a-Ga2O3, O atom (bonded to 3 Ga at 1.85 to 1.88 Å), melt-quench model no. 2, without defects by r2SCAN with semicore states (remark: such values missed their lab check; a learned potential made the glass) => ¹⁷O NMR quadrupolar coupling parameter C_Q 5.59 MHz
amorphous InGaZnO4 of low density (4.75 g/cm³), O atom (bonded to 2 In and 1 Ga; to 2 In, 1 Ga and 1 Zn without the defect; 3.18 Å from the defect) at an O vacancy holding two H (charge 0; as two H on metals; the missing O was bonded to 1 In and 3 Zn; nearest metals Zn at 1.9 Å, In at 2.0 Å, Zn at 2.1 Å, Zn at 2.9 Å and Zn at 3.1 Å) by HSE06 on r2SCAN geometries (remark: such values missed their lab check; a learned potential made the glass) => ¹⁷O NMR quadrupolar coupling parameter C_Q 5.15 MHz
a-In–Ga–Zn–O with cation ratio In:Ga:Zn = 2:1:1, O atom (bonded to 2 In and 2 Zn; 2.39 Å from the defect) at an O vacancy (charge 0; the missing O was bonded to 2 In, 1 Ga and 1 Zn; nearest metals Zn at 1.4 Å, In at 2.3 Å, In at 2.4 Å, Ga at 2.4 Å and Zn at 3.5 Å) by HSE06 on r2SCAN geometries (remark: such values missed their lab check; a learned potential made the glass; it may ionize in a larger cell) => ¹⁷O NMR quadrupolar coupling parameter C_Q -2.39 MHz
a-In2O3, O atom (bonded to 4 In; 2.48 Å from the defect) at an O vacancy (charge +2; the missing O was bonded to 4 In; nearest metals In at 2.0 Å, In at 2.4 Å, In at 2.5 Å, In at 2.7 Å and In at 3.2 Å) by LAK on r2SCAN geometries (remark: such values missed their lab check; a learned potential made the glass; includes a lasting rearrangement of the glass; the sign means little, as η is near 1) => ¹⁷O NMR quadrupolar coupling parameter C_Q 1.10 MHz
amorphous indium zinc oxide with an atomic In:Zn ratio of 1:1, O atom (bonded to 1 In and 2 Zn; 2.93 Å from the defect) at an O vacancy holding one H (charge -1; as H on metal; the missing O was bonded to 2 In and 1 Zn; nearest metals In at 1.9 Å, Zn at 2.1 Å, In at 2.2 Å, In at 3.2 Å and Zn at 3.6 Å) by r2SCAN (remark: such values missed their lab check; a learned potential made the glass; the structure isn't a minimum in HSE06; it may ionize in a larger cell; metals trap two of the electrons, and in HSE06 such forms are almost never as stable as charge +1) => ¹⁷O NMR quadrupolar coupling parameter C_Q 4.29 MHz, quadrupole asymmetry parameter η 0.66
a-In–Ga–Zn–O with cation ratio In:Ga:Zn = 1:1:4, O atom (bonded to 2 In and 2 Zn; 3.52 Å from the defect) at interstitial H (charge -1; as a hydroxyl; nearest metals Zn at 2.2 Å, Zn at 2.7 Å, In at 2.7 Å, Zn at 2.7 Å and Zn at 2.8 Å) by r2SCAN (remark: such values missed their lab check; a learned potential made the glass; it may ionize in a larger cell; metals trap two of the electrons, and in HSE06 such forms are almost never as stable as charge +1) => ¹⁷O NMR quadrupolar coupling parameter C_Q -3.02 MHz, quadrupole asymmetry parameter η 0.73
amorphous indium zinc oxide with an atomic In:Zn ratio of 5:1, O atom (bonded to 2 In and 2 Zn at 1.98 to 2.30 Å), melt-quench model no. 2, without defects by LAK on r2SCAN geometries (remark: such values missed their lab check; a learned potential made the glass) => ¹⁷O NMR quadrupolar coupling parameter C_Q -2.26 MHz
amorphous In-Ga-Zn oxide (In:Ga:Zn = 1:3:6), O atom (bonded to 2 Ga and 1 Zn; 3.97 Å from the defect) at interstitial H (charge +1; as a hydroxyl; nearest metals Zn at 2.4 Å, Zn at 2.5 Å, Zn at 2.6 Å, Zn at 2.8 Å and Zn at 2.9 Å) by r2SCAN (remark: such values missed their lab check; a learned potential made the glass; includes a lasting rearrangement of the glass) => ¹⁷O NMR quadrupolar coupling parameter C_Q 5.05 MHz, quadrupole asymmetry parameter η 0.36
a-In–Ga–Zn–O with cation ratio In:Ga:Zn = 3:1:2, O atom (bonded to 3 In and 1 Ga at 2.11 to 2.32 Å), melt-quench model no. 4, without defects by r2SCAN with semicore states (remark: such values missed their lab check; a learned potential made the glass) => ¹⁷O NMR quadrupolar coupling parameter C_Q 2.13 MHz
amorphous indium zinc oxide with an atomic In:Zn ratio of 2:1, O atom (bonded to 2 In and 2 Zn at 2.05 to 2.26 Å), melt-quench model no. 2, without defects by r2SCAN with semicore states (remark: such values missed their lab check; a learned potential made the glass) => ¹⁷O NMR quadrupolar coupling parameter C_Q -2.81 MHz
a-In–Ga–Zn–O with cation ratio In:Ga:Zn = 2:2:1, O atom (bonded to 2 In and 2 Zn; 3.15 Å from the defect) at interstitial H (charge -1; as H on metal; nearest metals In at 1.9 Å, In at 1.9 Å, Zn at 3.0 Å, Ga at 3.3 Å and In at 3.4 Å) by LAK on r2SCAN geometries (remark: such values missed their lab check; a learned potential made the glass; usually not the lowest form at this charge) => ¹⁷O NMR quadrupolar coupling parameter C_Q 2.64 MHz
a-In–Ga–Zn–O with cation ratio In:Ga:Zn = 2:1:2, O atom (neighbours Ga at 1.83 Å (which has 4 O), Ga at 1.95 Å (5 O), In at 2.21 Å (6 O); 3.92 Å from the defect) at an O vacancy (charge 0; the missing O was bonded to 2 In, 1 Ga and 1 Zn; nearest metals Zn at 1.5 Å, In at 1.9 Å, Ga at 2.5 Å, In at 2.6 Å and Zn at 3.1 Å) by LAK on r2SCAN geometries (remark: such values missed their lab check; a learned potential made the glass; the sign means little, as η is near 1) => ¹⁷O NMR quadrupolar coupling parameter C_Q 4.00 MHz, quadrupole asymmetry parameter η 0.98